According to rev-vdW-DF2, the band of the rock of CH3 bonded to N (the 2nd highest in wavenumber of 3 such; one mode per cell) at the reacting site after the step N-Hf(NH2)(NMe2)2* + NH3 → N-Hf(NH2)2(NMe2)* + HNMe2 (earlier: Hf(NMe2)4 binds at N-H and loses NMe2 as HNMe2, then NH3 replaces the grafted group's NMe2 with NH2, releasing HNMe2) on β-phase Si3N4 (0001) surface with areal densities of 6.0 NH2/nm² and 6.0 NH/nm² (1.5 nm² cell) (remark: not checked against measurements; the product may have lower forms) has an infrared intensity (per cell, field normal to the surface) of 2.3 km/mol.

According to r²SCAN, InP (F-43m) with 6.25% of the P atoms replaced by Sb (1.2×10²¹ cm⁻³) (periodic array of neutral dopants, at the undoped r2SCAN+rVV10 lattice, no spin-orbit coupling) (remark: not checked against measurements) has a shift of the valence band edge on doping (aligned at the host's cores) of 0.117 eV, a spectral weight kept by the valence band edge of 93 %, a share of the valence band edge on Sb of 13 %, a shift of the conduction band edge on doping (aligned at the host's cores) of 0.067 eV, a spectral weight kept by the conduction band edge of 94 % and a share of the conduction band edge on Sb of 1.7 %.

According to PBEsol at r2SCAN's lattice, Sn-site Zn neighboring an interstitial H atom in rutile tin dioxide (charge -1, C1 symmetry) has a bond length H-O (at the defect) of 1.004 Å and a distance H···O (to the nearest acceptor that the defect's H faces) of 1.862 Å.

According to r²SCAN, an O atom (bonded to 1 In and 3 Zn; to 2 In and 2 Zn without the defect; 2.68 Å from the defect) at an O vacancy (charge +2; the missing O was bonded to 4 Zn; nearest metals Zn at 1.5 Å, Zn at 1.9 Å, Zn at 2.8 Å, Zn at 2.9 Å and Zn at 3.0 Å) in a-In-Zn-O (cation ratio In:Zn = 1:3) (remark: not checked against measurements; a learned potential made the glass; includes a lasting rearrangement of the glass; without the cell's charged background, about 0.2 eV higher per unit of positive charge; with the core hole its sign may differ) has an initial-state O 1s binding-energy shift (relative to its element's mean in the defect-free film) of 0.45 eV and an initial-state O 1s binding-energy shift (relative to the same atom without the defect) of 0.30 eV.

At the RPBE//rev-vdW-DF2 level, the reaction NiCp(NO)(g) → Ni(s) + 13/4 C(s) + 1/2 CO2(g) + 1/2 N2(g) + 5/4 CH4(g) (remark: this method missed its lab check, putting depositions too far uphill) shows an electronic reaction energy of -3.62 eV, a reaction free energy with each gas at 1 bar (200 °C) of -4.35 eV, a reaction free energy with each gas at 1 bar (300 °C) of -4.49 eV and a reaction free energy with each gas at 1 bar (400 °C) of -4.63 eV.

At the rev-vdW-DF2 level, an ordered monolayer of the thiol C11H24OS (R-SH → RS* + H*, R = 11-hydroxyundecyl, H* on a surface anion) on pristine (-111) facet of monoclinic-phase ZrO2 (2.25 molecules per nm², 1 per cell) (remark: this kind of calculation missed its lab check; such tilts were far too large) shows a tilt of the tails from the surface normal of 67 degrees.

At the DD-PBE0 on HSE06 geometries level, Hf-site Mg neighboring Hf-site Nb in m-hafnium oxide (charge 0, spin 1/2, about C1 symmetry, nucleus: Hf with 7 O at 2.06 to 2.23 Å, 2.23 Å from the atom with the most spin) (remark: this charge is never the stable one) shows a net spin on the atom (in its Voronoi cell) of -0.012 electrons.

At the ωB97M-V/SMD//B3LYP-D4 level, the aqueous oxidation of the Si-H bond of Si-H on the dimer of a nine-atom cage cut from Si(100) and capped with H (a cluster model of silicon) by peracetic acid (3 further explicit waters, etchant at 1 mol/L, one-step oxidation) (remark: this method missed its lab check) shows an electronic energy of the transition state relative to the separated reactants (Si-O forms, H-O forms, Si-H breaks, O-O breaks and H transfer) of 81.6 kJ/mol.